Simulation summary

## amorphous In-Ga-Zn oxide (In:Ga:Zn = 2:2:1), In atom (bonded to 6 O; 3.58 Å from the defect) at interstitial H (charge -1; as H on metal; nearest metals In at 1.8 Å, In at 2.1 Å, Ga at 3.3 Å, Zn at 3.4 Å and In at 3.6 Å)
LAK on r2SCAN geometries results
remark: such values missed their lab check, which had only other elements; a learned potential made the glass; usually not the lowest form at this charge
C_Q(¹¹⁵In): -256 MHz

## beta-Si3N4, hydrogen interstitial defect complexed with a hydrogen interstitial defect, charge 0, C3h symmetry, local vibrational mode: the only one, mainly a stretch of H-H
DFT (r2SCAN) results
fractional contribution of one of the defect's two hydrogen atoms to the kinetic energy of the mode: 0.50
proportion of the vibrational mode's kinetic energy carried by the other atom of the defect's H pair: 0.50
angle between the c axis and the displacement of the other of the two H atoms in the defect: 0 degrees

## GeP3 [R-3m], structure optimized with r2SCAN
r2SCAN + Boltzmann transport with a constant mean free path results
remark: this method missed its lab check
Hall carrier density at 295 K from the absolute value of the average Hall coefficient: 2.81 ×10²² cm⁻³
Hall mobility per nm of mean free path at 295 K: 1.01 cm²/Vs

## an isolated pair of neutral Sn and Sb atoms, lowest electronic state found, classical scattering by the repulsive part of the potential, by centre-of-mass energy
scalar-relativistic ωB97M-V results
remark: not checked against measurements
MTCS at 100 eV: 5.55 Å²
MTCS at 300 eV: 3.64 Å²
MTCS at 1000 eV: 2.08 Å²
MTCS at 3000 eV: 1.12 Å²

## H-terminated Si(100)-(2×1) (one H per dimer atom), band of the N-C stretch of CH2 bonded to C and N (mixed with the rock of CH3 bonded to C; C-C stretch of CH3 bonded to C; the lower in wavenumber of 2 such; one mode per cell) at the reacting site after the step Si-H* + Hf(NEtMe)4 → Si-Hf(NEtMe)3* + HNEtMe, slab model with a cell area of 1.2 nm²
r2SCAN+rVV10 results
remark: the product may have lower forms
harmonic vibrational wavenumber ν̃: 876 cm-1
ω_harm (D in place of H): 735 cm-1

## (2×4) mixed-dimer phase of the bare InP(001) surface, reaction H2O(g) → OH* + H* (dissociative adsorption; OH goes to the In atom and H to the P atom) at the two atoms of one dimer (bare In and bare P), 2.77 nm² simulation cell
HSE06-D3(BJ)//r2SCAN+rVV10 results
remark: not checked against measurements
E_ads before reaction (negative = bound): -0.56 eV
overall reaction energy, from the separated reactants to the product: -0.38 eV

## CuAu-I ordered InGaAs2 [P-4m2], Si on In's site next to a vacancy of Ga, an ordered alloy, in its lowest form at each charge
hybrid DFT (HSE06) results
remark: not checked against measurements
lowest eigenvalue of the elastic dipole tensor in charge state 0 (positive for lattice expansion): -12.6 eV
intermediate eigenvalue of the elastic dipole tensor in charge state 0 (positive for lattice expansion): -9.5 eV
largest eigenvalue of the defect force-dipole tensor at charge 0 (positive when the defect expands the lattice): -4.4 eV

## the aqueous cleavage of the Ge-O bond of Ge(OH)2F-OSiH3 (a cluster model of SiGe's oxide) by HCl, 3 further explicit waters, etchant at 1 mol/L, its parts already together, associative path
ωB97M-V/SMD//B3LYP-D4 results
remark: this method missed its lab check
Gibbs free energy of the reactant complex relative to the separated reactants at 25 °C: 19.2 kJ mol⁻¹
activation free energy from the separated reactants to the first transition state (Ge–Cl bond formation) at 25 °C: 21.0 kJ mol⁻¹
ΔG for forming the first intermediate, an adduct, from the separate reactants at 25 °C: 3.4 kJ mol⁻¹
ΔG(separated reactants → adduct Int2) at 25 °C: 17.9 kJ mol⁻¹
free energy at 25 °C of the third activated complex (cleavage of the Ge-O bond) with the separated reactants taken as zero: 26.5 kJ mol⁻¹
ΔG(separated reactants → product complex) at 25 °C: 19.0 kJ mol⁻¹

## a-Si2N2O surface with 1.7 NH2 nm⁻², 3.4 OH nm⁻² and 3.4 NH nm⁻², GeH4 adsorbed, at a gas pressure of 10 Pa, in a 1.18 nm² simulation cell
transition-state theory on ωB97M-V//r2SCAN+rVV10 results
remark: not checked against measurements; one patch of a glass that a learned potential made; the slab has a lower form
lg θ_eq for molecular adsorption at 250 °C, with no reactions considered: -7.7

## V_O with 2 added F near the a-Al2O3/a-InGaZn4O7 interface, d_int = 1.9 Å (in a-Al2O3, from interface #1)
hybrid DFT (HSE06) results
remark: one site in one model; not checked against measurements
total detachment energy of 2 F to free atoms at unchanged charge state 0: 12.05 eV

## slab model of the tetragonal Hf0.5Zr0.5O2 (112) surface (P42/nmc, free-standing, 10 cation layers), clean slab, Hf and Zr on alternating planes, indexed to a 3.6 × 3.6 × 5.2 Å bulk cell
one-shot HSE06 on r2SCAN+rVV10 orbitals and geometries results
remark: not checked against measurements
E_rel of the parent crystal (reference: bulk monoclinic P21/c): 125.9 meV per cation

## AlH2(Me-amd) on Al/Ni-terminated NiAl(110), Me-amd: N,N'-dimethylacetamidinate
rev-vdW-DF2 results
ΔZPVE on adsorption: 0.01 eV
net QTAIM charge on the adsorbate: 0.45 e
work function change upon adsorption at one adsorbate per 0.94 nm²: -1.75 eV
highest harmonic wavenumber of the adsorbate: 3057 cm-1

## NH-functionalized TiN(111) with all sites of the next N plane taken by NH, reaction N-H* + Ru(EtCp)2 → N-Ru(EtCp)* + EtCpH (Ru(EtCp)2 = bis(ethylcyclopentadienyl)ruthenium), at a gas pressure of 10 Pa, in a 0.93 nm² simulation cell
transition-state theory on rev-vdW-DF2//r2SCAN+rVV10 results
remark: this method missed its lab check on sticking probabilities; a structure isn't fully relaxed; crowded by its periodic images; the path was followed in a higher electronic state
k_B T² d ln k/dT for the reaction from the adsorbed state at 250 °C: 2.99 eV
log10(k/s⁻¹) from the adsorbed state at 250 °C: -15.1
log10 of the backward rate constant (s⁻¹) at 250 °C: 3.1
log10 of the reaction probability per impingement at T = 250 °C: -25.1

## bare W(110), reaction Hf(NEtMe)4 → C12H31HfN4* + H* (by C-H scission; Hf(NEtMe)4 = tetrakis(ethylmethylamido)hafnium) at a full inhibitor layer of butanethiol (bound by BuSH → C4H9* + S* + ½ H2; 2.7 per nm²), 1.48 nm² cell, gas at 10 Pa
transition-state theory on rev-vdW-DF2//r2SCAN+rVV10 results
remark: not checked against measurements; a product has no bond to the surface, and might desorb; assumes that the H is carried off; its electronic state is in doubt; the inhibitors move aside, over an unknown barrier; with estimated vibrations
log10 of the site-normalised net rate (s⁻¹) at 150 °C, parallel reactions not considered: -7.8
log10 of the site-normalised net rate (s⁻¹) at 250 °C, parallel reactions not considered: -7.8
log10 of the site-normalised net rate (s⁻¹) at 350 °C, parallel reactions not considered: -7.6

## michenerite (PdBiTe), structure optimized with r2SCAN
DFT-PBEsol results
remark: without dispersion, so weakly bound layers or chains may lie too far apart
v_F (Fermi-surface average): 5.27 ×10⁵ m/s

## gaseous SnH3(vinyl), name: trihydrido(vinyl)tin
ωB97M-V//ωB97X-D3(BJ) results
remark: the ion is at best metastable
contribution of tin 5p atomic orbitals to the molecular orbital holding the excess electron in the relaxed anion: 37 %
contribution of hydrogen 1s atomic orbitals to the molecular orbital holding the excess electron in the relaxed anion: 20 %
contribution of carbon 2p atomic orbitals to the molecular orbital holding the excess electron in the relaxed anion: 16 %
contribution of tin 5s atomic orbitals to the molecular orbital holding the excess electron in the relaxed anion: 14 %
contribution of carbon 2s atomic orbitals to the molecular orbital holding the excess electron in the relaxed anion: 6 %
added-electron orbital character not attributable to occupied free-atom shells (geometry-optimized anion): 6 %